First-principles data

gallium(III) nitride, H(i)-Mg(Ga) associate, charge 0, Cs symmetry, local vibrational mode: the highest of 4, mainly a stretch of N-H | RPBE at r2SCAN's lattice | harm. freq.: 3234 1/cm
unpassivated TiN(100) surface, reaction MoO2Cl2 → MoO2Cl* + Cl* (dissociative adsorption), 1.16 nm² cell | transition-state theory on r2SCAN+rVV10 (remark: this method missed its lab check on barriers) | lg(k/s⁻¹), adsorbed state → TS, at 100 °C: 0.8 | lg(k/s⁻¹), adsorbed state → TS, at 200 °C: 3.3 | lg(k/s⁻¹), adsorbed state → TS, at 300 °C: 4.9 | lg(k/s⁻¹), adsorbed state → TS, at 400 °C: 6.0
uncovered Rh(111) surface, reaction RuCp2 → Ru(C5H5)* + C5H5* (dissociative adsorption), 0.99 nm² cell | r2SCAN+rVV10 (remark: crowded by its periodic images; r2SCAN+rVV10's magnetism here may be an artefact; the saddle covers only a later part of the step; the saddle may be that of another motion) | length of the shortest of 5 scissile Ru–C bonds in the TS geometry: 2.95 Å | TS bond length r(Ru–C), longest of 5 bonds broken in the reaction: 4.84 Å | lower bound on ν‡ (imaginary mode, absolute value): 73 1/cm
amorphous In-Ga-Zn oxide (In:Ga:Zn = 2:1:2), interstitial H (charge 0; with a neutral H atom or a hole on O) | r2SCAN (remark: not checked against measurements; a learned potential made the glass; such forms are almost never the stable ones; most sites ionize in HSE06) | square root of the second central moment of the full In, Ga and H EPR hyperfine pattern (mean over 6 sites): 17.5 mT | σ of the entire EPR pattern (In, Ga and H hfs), min of 6 sites: 15.4 mT | square root of the second central moment of the full In, Ga and H EPR hyperfine pattern, maximum over 6 sites: 21.4 mT | 1σ scatter over 6 sites in the square root of the second central moment of the full ESR spectrum from In, Ga and H hyperfine splittings: 2.2 mT
the aqueous reaction HF + Ti(OH)3(OHf(OH)3) → HfF(OH)3 + Ti(OH)4, undissociated molecules at 1 mol/L in pure water, no explicit solvent | r2SCAN-D4/SMD//B3LYP-D4 (remark: checked against only a few measurements; the continuum hydrates HF too weakly) | G(products) − G(reactants) at 25 °C: -40.8 kJ mol⁻¹
aqueous-phase reaction of OH⁻ with the hydrogen-terminated Si9 cluster of Si(100) that cleaves the SiF-Si bond under the surface dimer, 3 further explicit waters, etchant at 1 mol/L, associative path | PBE0-D3(BJ)/SMD//B3LYP-D4 (remark: this method missed its lab check; the change with temperature is unreliable) | log10 k (Eyring, per bond, k in s⁻¹, 80 °C, 1 M etchant): 5.0
NiCp2 adsorbed on bare Ru(0001), coverage 0.99 per nm², intact | rev-vdW-DF2 (remark: the same calculation in r2SCAN+rVV10 missed its lab check; partly dissociated, with a bond stretched by over 18%) | adsorption energy E_ads (negative = exothermic): -3.85 eV
bare TiSi2(001) in the C54 phase, reaction RuCp2 → C10H9Ru* + H* (by C-H scission, with further changes of bonds; RuCp2 = bis(cyclopentadienyl)ruthenium), 1.57 nm² cell | RPBE//r2SCAN+rVV10 (remark: not checked against measurements; other bonds change too; the slab has a lower form) | ΔE_rxn (separated reactants → adsorbed products, surface annealed): -0.99 eV
gaseous NiHBr, name: bromohydridonickel | r2SCAN-D4//ωB97X-D3(BJ) (remark: the singlet is spin-contaminated, so the true gap may differ much) | relative electronic energy of the singlet (triplet = 0): 0.44 eV
an isolated pair of neutral Al and Pd atoms, lowest electronic state found, relative to the separate atoms | scalar-relativistic MP2 (remark: not checked against measurements) | energy relative to the separated atoms at R = 0.2 Å: 10788.6 eV | energy relative to the separated atoms at R = 0.25 Å: 6615.2 eV | energy relative to the separated atoms at R = 0.3 Å: 4348.7 eV | energy relative to the separated atoms at R = 0.35 Å: 3029.6 eV | energy relative to the separated atoms at R = 0.4 Å: 2163.4 eV | energy relative to the separated atoms at R = 0.45 Å: 1551.3 eV
monoclinic HfO2 [P21/c], Co on Hf's site | r2SCAN with HSE06 band edges (remark: less sure for a partly filled d or f shell; the host's gap may be too narrow; this method missed its lab check) | transition level ε(+/0) measured from the VBM: 0.79 eV | transition level ε(+/0) measured down from the CBM: 4.90 eV | transition level ε(0/-) measured from the VBM: 1.29 eV | transition level ε(0/-) measured down from the CBM: 4.40 eV | transition level ε(-/2-) measured from the VBM: 2.38 eV | transition level ε(-/2-) measured down from the CBM: 3.31 eV
germanium, H(i)-V(Ge) associate, at the measured lattice, charge -3, C3v symmetry, local vibrational mode: the 2nd highest of 2, a bend or wag of H across its bond to Ge, 2-fold degenerate | r2SCAN (remark: the cell may be too small; less sure, as it changed much in a smaller cell) | harm. freq.: 449 1/cm | harmonic wavenumber with deuterium substituted for the hydrogen atom of the defect: 331 1/cm